{"compound": "Sr21In8Pb7", "space_group": "Fm-3m", "system": "(111) surface, ending in In over 3 Sr", "method": "r²SCAN", "E_vac − EF [eV]": 3.18}
{"compound": "(011)-oriented orthorhombic Hf3BN2 surface", "space_group": "Immm, No. 71", "system": "outermost layer half a plane of Hf, subsurface N, Hf and B", "method": "r²SCAN", "E_vac − EF [eV]": 2.39}
{"compound": "(101)-oriented orthorhombic LaAuGa surface", "space_group": "Imm2, No. 44", "system": "outermost layer half a plane of Au, subsurface 2 Ga", "method": "r²SCAN", "E_vac − EF [eV]": 4.33}
{"compound": "(101)-oriented tetragonal ordered Ba1.5Ca0.5Zn surface", "space_group": "P4mm, No. 99", "system": "outermost layer Zn, subsurface Ba", "method": "r²SCAN", "E_vac − EF [eV]": 2.77}
{"compound": "(110)-oriented orthorhombic Sn3BiAs4 surface", "space_group": "Cmmm, No. 65", "system": "outermost layer half a plane of SnBi, subsurface 2 As", "method": "r2SCAN+rVV10", "E_vac − EF [eV]": 4.22}
{"compound": "(001)-oriented tetragonal Fe7Zn surface", "space_group": "I4/mmm, No. 139", "system": "outermost layer FeZn, subsurface 2 Fe", "method": "r²SCAN", "E_vac − EF [eV]": 3.91}
{"compound": "Ni3Cu", "space_group": "C2/m", "system": "(20-1) surface, ending in half a plane of Cu over Ni", "method": "r²SCAN", "E_vac − EF [eV]": 4.61}
{"compound": "CaPd2P2", "space_group": "I4/mmm", "system": "(101) surface, ending in Pd over P", "method": "r²SCAN", "E_vac − EF [eV]": 4.85}
{"compound": "(001)-oriented monoclinic YSc2 surface", "space_group": "C2/m, No. 12", "system": "outermost layer Y, subsurface Sc", "method": "r²SCAN", "E_vac − EF [eV]": 3.15}
{"compound": "(102)-oriented tetragonal ZrCuSiAs surface", "space_group": "P4/nmm, No. 129", "system": "outermost layer CuSi, subsurface Zr", "method": "r²SCAN", "E_vac − EF [eV]": 4.18}
{"compound": "(103)-oriented tetragonal CaY2Cu3 surface", "space_group": "P4/mmm, No. 123", "system": "outermost layer Cu, subsurface CaY2Cu", "method": "r²SCAN", "E_vac − EF [eV]": 3.13}
{"compound": "MgIn2N2", "space_group": "R-3m", "system": "(0001) surface, ending in In over N", "method": "r²SCAN", "E_vac − EF [eV]": 4.62}
{"compound": "(0001)-oriented hexagonal Sc4InN3 surface", "space_group": "P63/mmc, No. 194", "system": "outermost layer Sc, subsurface N", "method": "r²SCAN", "E_vac − EF [eV]": 4.68}
{"compound": "(0001)-oriented trigonal LaYAg2Sn2 surface", "space_group": "P3m1, No. 156", "system": "outermost layer La, subsurface Sn", "method": "r²SCAN", "E_vac − EF [eV]": 3.02}
{"compound": "(110)-oriented CuAl2-type Ta2Ni surface", "system": "outermost layer Ta, subsurface 2 Ni", "method": "r²SCAN", "E_vac − EF [eV]": 3.92}
{"compound": "NiAs-type CoS", "space_group": "P63/mmc", "system": "(11-20) surface, ending in CoS over CoS", "method": "r²SCAN", "E_vac − EF [eV]": 5.35, "measured": "CoS (P63/mmc): work function = 4.21 eV (powder, UPS)"}
{"compound": "(0001)-oriented TiMn2 Laves phase surface", "system": "outermost layer half a plane of Mn, subsurface Ti", "method": "r²SCAN", "E_vac − EF [eV]": 3.36}
{"compound": "(10-10)-oriented hexagonal GdPdZn surface", "space_group": "P-62m, No. 189", "system": "outermost layer half a plane of Zn, subsurface Pd", "method": "r²SCAN", "E_vac − EF [eV]": 3.72}
{"compound": "(0001)-oriented trigonal Bi8Se7 surface", "space_group": "P-3m1, No. 164", "system": "outermost layer Se, subsurface Bi, Se, Bi, Se, Bi, Bi, Se, Bi, Se, Bi, Se, Bi, Bi, Se, Bi, Se, Bi, Se and Bi", "method": "r2SCAN+rVV10", "E_vac − EF [eV]": 4.96}
{"compound": "(110)-oriented orthorhombic CoPd2Se2 surface", "space_group": "Ibam, No. 72", "system": "outermost layer Se, subsurface Pd", "method": "r²SCAN", "E_vac − EF [eV]": 5.03}
{"compound": "(010)-oriented orthorhombic BaCu2P4 surface", "space_group": "Fddd, No. 70", "system": "outermost layer 2 P, subsurface BaCu2", "method": "r²SCAN", "E_vac − EF [eV]": 3.63}
{"compound": "(110)-oriented cubic Ni7Ir surface", "space_group": "Fm-3m, No. 225", "system": "outermost layer Ni3Ir, subsurface 4 Ni", "method": "r²SCAN", "E_vac − EF [eV]": 4.43}
{"compound": "(001)-oriented triclinic Ba5Mo2N7 surface", "space_group": "P-1, No. 2", "system": "outermost layer MoN, subsurface BaN", "method": "r²SCAN", "E_vac − EF [eV]": 3.04}
{"compound": "(001)-oriented MnP-type CoP surface", "system": "outermost layer P, subsurface Co", "method": "r²SCAN", "E_vac − EF [eV]": 5.12}